DFT results

As measured, SiC (phase not stated) has a formation enthalpy of -65.3 kJ/mol (298 K, marked uncertain). PBEsol predicts that 51R-SiC has a ΔHf of -0.27 eV/atom.
optB88-vdW gives PtSeTe (P3m1) a V/N of 24.0 A^3/atom.